Simulation summary

We ran N12-SX on orthorhombic RuAl2 (Fddd) (-3% biaxial strain in the (001) plane, other dimensions held) and found that its theoretical lowest direct band-gap energy E_dir is 1.965 eV, its strain-induced change in total energy is 40.86 meV per atom and its mean biaxial stress (tension positive) is -16.91 GPa.
When rhombohedral ordered Mg0.25Hg0.25Zn0.5S (R3m) is calculated with r²SCAN, the V/N is 22 A^3/atom.